Task: estimate the a collision-limit estimate on r2SCAN-D4//PBE0-D3(BJ) result for the gas-phase reaction SMe2 → SMe + Me (remark: not checked against measurements).
Answer: upper limit of log10 k∞ (k∞ in s⁻¹) at 200 °C -12.8, upper limit of log10 k∞ (k∞ in s⁻¹) at 300 °C -7.4 and upper limit of log10 k∞ (k∞ in s⁻¹) at 400 °C -3.6

Q: What does a collision-limit estimate on ωB97M-V//PBE0-D3(BJ) give for the gas-phase reaction Sn(triaz)2 → Sn(triaz) + triaz (triaz: 1,3-diisopropyltriazenido) (remark: not checked against measurements)?
A: The upper limit of log10 k∞ (k∞ in s⁻¹) at 200 °C is -11.0, the upper limit of log10 k∞ (k∞ in s⁻¹) at 300 °C is -5.2 and the upper limit of log10 k∞ (k∞ in s⁻¹) at 400 °C is -1.2.

Q: What does a collision-limit estimate on PBE0-D3(BJ) give for the gas-phase reaction W(OtBu)5 → W(OtBu)4 + OtBu (remark: not checked against measurements)?
A: The upper limit of log10 k∞ (k∞ in s⁻¹) at 200 °C is -9.3, the upper limit of log10 k∞ (k∞ in s⁻¹) at 300 °C is -3.9 and the upper limit of log10 k∞ (k∞ in s⁻¹) at 400 °C is -0.2.

Q: What does a collision-limit estimate on r2SCAN-D4//PBE0-D3(BJ) give for the gas-phase reaction SiPh4 → SiPh3 + Ph (remark: not checked against measurements)?
A: The upper limit of log10 k∞ (k∞ in s⁻¹) at 200 °C is -21.3, the upper limit of log10 k∞ (k∞ in s⁻¹) at 300 °C is -13.9 and the upper limit of log10 k∞ (k∞ in s⁻¹) at 400 °C is -8.8.

Task: estimate the a collision-limit estimate on ωB97M-V//PBE0-D3(BJ) result for the gas-phase reaction WI → W + I (remark: not checked against measurements; a ground state's spin is unsure).
Answer: upper limit of log10 k∞ (k∞ in s⁻¹) at 200 °C -15.7, upper limit of log10 k∞ (k∞ in s⁻¹) at 300 °C -10.5 and upper limit of log10 k∞ (k∞ in s⁻¹) at 400 °C -6.9

Q: What does a collision-limit estimate on r2SCAN-D4//PBE0-D3(BJ) give for the gas-phase reaction BCpCl2 → BCl2 + Cp (remark: not checked against measurements)?
A: The upper limit of log10 k∞ (k∞ in s⁻¹) at 200 °C is -16.6, the upper limit of log10 k∞ (k∞ in s⁻¹) at 300 °C is -10.3 and the upper limit of log10 k∞ (k∞ in s⁻¹) at 400 °C is -5.9.

Q: What does a collision-limit estimate on r2SCAN-D4//PBE0-D3(BJ) give for the gas-phase reaction GaH2(OMe) → GaH(OMe) + H (remark: not checked against measurements)?
A: The upper limit of log10 k∞ (k∞ in s⁻¹) at 200 °C is -18.6, the upper limit of log10 k∞ (k∞ in s⁻¹) at 300 °C is -12.4 and the upper limit of log10 k∞ (k∞ in s⁻¹) at 400 °C is -8.1.

Task: estimate the a collision-limit estimate on CCSD(T)//PBE0-D3(BJ) result for the gas-phase reaction AlMe2(NEtMe) → AlMe2 + NEtMe (remark: not checked against measurements).
Answer: upper limit of log10 k∞ (k∞ in s⁻¹) at 200 °C -24.7, upper limit of log10 k∞ (k∞ in s⁻¹) at 300 °C -17.0 and upper limit of log10 k∞ (k∞ in s⁻¹) at 400 °C -11.6

Task: estimate the a collision-limit estimate on PBE0-D3(BJ) result for the gas-phase reaction LaEtCl2 → LaCl2 + Et (remark: not checked against measurements).
Answer: upper limit of log10 k∞ (k∞ in s⁻¹) at 200 °C -10.1, upper limit of log10 k∞ (k∞ in s⁻¹) at 300 °C -5.0 and upper limit of log10 k∞ (k∞ in s⁻¹) at 400 °C -1.4

Q: What does a collision-limit estimate on ωB97M-V//PBE0-D3(BJ) give for the gas-phase reaction IrH(PF3)4 → Ir(PF3)4 + H (remark: not checked against measurements)?
A: The upper limit of log10 k∞ (k∞ in s⁻¹) at 200 °C is -21.0, the upper limit of log10 k∞ (k∞ in s⁻¹) at 300 °C is -14.2 and the upper limit of log10 k∞ (k∞ in s⁻¹) at 400 °C is -9.4.

Q: What does a collision-limit estimate on CCSD(T)//PBE0-D3(BJ) give for the gas-phase reaction ScCl3(NMe3) → ScCl3 + NMe3 (remark: not checked against measurements)?
A: The upper limit of log10 k∞ (k∞ in s⁻¹) at 200 °C is -2.7, the upper limit of log10 k∞ (k∞ in s⁻¹) at 300 °C is 1.0 and the upper limit of log10 k∞ (k∞ in s⁻¹) at 400 °C is 3.5.

Task: estimate the a collision-limit estimate on r2SCAN-D4//PBE0-D3(BJ) result for the gas-phase reaction AgI → Ag + I (remark: not checked against measurements).
Answer: upper limit of log10 k∞ (k∞ in s⁻¹) at 200 °C -11.4, upper limit of log10 k∞ (k∞ in s⁻¹) at 300 °C -6.9 and upper limit of log10 k∞ (k∞ in s⁻¹) at 400 °C -3.8

Task: estimate the a collision-limit estimate on PBE0-D3(BJ) result for the gas-phase reaction GeMe(NMe2)3 → Ge(NMe2)3 + Me (remark: not checked against measurements).
Answer: upper limit of log10 k∞ (k∞ in s⁻¹) at 200 °C -15.2, upper limit of log10 k∞ (k∞ in s⁻¹) at 300 °C -9.3 and upper limit of log10 k∞ (k∞ in s⁻¹) at 400 °C -5.2

Q: What does a collision-limit estimate on PBE0-D3(BJ) give for the gas-phase reaction Fe(CO)4(py) → Fe(CO)4 + pyridine (py: pyridine) (remark: not checked against measurements; a ground state's spin is unsure)?
A: The upper limit of log10 k∞ (k∞ in s⁻¹) at 200 °C is 8.1, the upper limit of log10 k∞ (k∞ in s⁻¹) at 300 °C is 10.1 and the upper limit of log10 k∞ (k∞ in s⁻¹) at 400 °C is 11.6.

Q: What does a collision-limit estimate on ωB97M(2)//PBE0-D3(BJ) give for the gas-phase reaction Mn(MeCp)2 → Mn(MeCp) + MeCp (remark: not checked against measurements; far from the other functionals; a ground state's spin is unsure)?
A: The upper limit of log10 k∞ (k∞ in s⁻¹) at 200 °C is -22.1, the upper limit of log10 k∞ (k∞ in s⁻¹) at 300 °C is -14.4 and the upper limit of log10 k∞ (k∞ in s⁻¹) at 400 °C is -9.0.

Task: estimate the a collision-limit estimate on ωB97M(2)//PBE0-D3(BJ) result for the gas-phase reaction P(NiPr2)3 → P(NiPr2)2 + NiPr2 (remark: not checked against measurements).
Answer: upper limit of log10 k∞ (k∞ in s⁻¹) at 200 °C -4.9, upper limit of log10 k∞ (k∞ in s⁻¹) at 300 °C -0.2 and upper limit of log10 k∞ (k∞ in s⁻¹) at 400 °C 3.1